Within PBEsol, AlB2P2Sb [P3m1] is found to have an elastic constant C33 of 258.5 GPa, an elastic constant C44 of 64.21 GPa, a Poisson's ratio (Hill average) of 0.219, a Vickers hardness (empirical estimate) of 11.18 GPa, a longitudinal speed of sound in a polycrystal of 7.285 km/s and a transverse speed of sound in a polycrystal of 4.370 km/s.
Within optB86b-vdW, TiNbGe [Ima2] is found to have a formation energy of -0.5 eV per atom.
Within PBEsol+D3(BJ), Ba4SiGeTe8 [Pm] is found to have a hole mass (harmonic mean over directions) of 0.330 m_e.
Within PBEsol, CuCdAlS3 [Cm] (remark: without LO-TO splitting) is found to have a highest zone-center phonon frequency of 462 cm⁻¹.
NiIn2 [Fm-3m] (at the lattice parameters of AuIn2) was studied in HSE06, where its calculated band gap equals 0.0 eV.
Within N12-SX, MgHg2Zn3Se6 [P3m1] is found to have a calculated band gap of 1.1 eV.
Within PET-MAD-S 1.6 (machine-learned potential), Ag3PtCu2Al2 [Fmmm] is found to have a shear modulus (Hill average) of 39.81 GPa, a Young's modulus (Hill average) of 108.0 GPa, a highest zone-centre vibration of the computed cell of 277.5 cm⁻¹, a Poisson's ratio (Hill average) of 0.356, a longitudinal speed of sound in a polycrystal of 4.249 km/s and a transverse speed of sound in a polycrystal of 2.010 km/s.
Within HSE06, Hf2TaNbGe2 [Immm] (shear strain of +1.5% between the [001] and [010] directions) is found to have a density of states within about 0.2 eV of the Fermi level of 0.327 states/eV per atom, an energy relative to the unstrained cell of 1.126 meV/atom and a shear stress of 1.319 GPa.
BaCuAgO2 [C2/c] was studied in MACE-MPA-0 (machine-learned potential), where its bulk modulus equals 51 GPa.
Within PBEsol on HSE06 bands + SOC, MgZn2S3 [P3m1] (+0.5% (0001) biaxial strain) is found to have an electron mobility at 300 K (mean over directions) of 340.3 cm²/(V s), an electron mobility at 300 K (in the strained plane, on average) of 350.5 cm²/(V s), an electron mobility at 300 K (normal to the strained plane) of 319.9 cm²/(V s), a hole mobility at 300 K (mean over directions) of 20.23 cm²/(V s), a hole mobility at 300 K (in the strained plane, on average) of 25.02 cm²/(V s) and a hole mobility at 300 K (normal to the strained plane) of 10.64 cm²/(V s).
Within AM05, AlVCl6 [R-3] is found to have a density of states within about 0.4 eV of the Fermi level of 0.468 states/eV per atom, a spin polarisation near the Fermi level of 100 % and a largest spin moment on one atom of 1.744 μB.
Within optB88-vdW, LuGa2Ge2 [I4/mmm] is found to have a density of states within about 0.2 eV of the Fermi level of 0.406 states/eV per atom.
Within WC, TiP-type ZrAs [P63/mmc] (shear strain of +3.6% between the [11-20] and [0001] directions) is found to have a density of states within about 0.2 eV of the Fermi level of 0.323 states/eV per atom.
Zn2CdSe2Te [Cmc21] was studied in PBEsol, where its hole mass (harmonic mean over directions) equals 0.206 m_e, its shear modulus (Hill average) equals 21.49 GPa, its Young's modulus (Hill average) equals 57.08 GPa, its Poisson's ratio (Hill average) equals 0.328 and its longitudinal speed of sound in a polycrystal equals 3.850 km/s.
Within r2SCAN, ScAgCuIn [F-43m] (-1% (001) biaxial strain) is found to have a density of states within about 0.2 eV of the Fermi level of 0.358 states/eV per atom, a mean Fermi velocity of 6.230 10⁵ m/s, an energy relative to the unstrained cell of 1.002 meV/atom and a mean in-plane stress, positive in tension of -0.816 GPa.
EuMn2Bi2 [P-3m1] was studied in SOGGA (remark: not the ground state), where its volume equals 27 Å³ per atom.